Calculated properties

Al at the coincidence interface of Mo(110) with N-terminated TiN(111), one solute atom per 0.98 nm², matched at 14:13 surface cells, rotated by 0.8°, TiN strained by 0.2% and -2.7% / r²SCAN (remark: not checked against measurements; an idealized interface, with no sites tried inside the TiN; the fracture surfaces are metastable) / free-surface segregation energy from a substitutional site in bulk Mo (negative if bound) (solute on the Mo fracture surface): -1.08 eV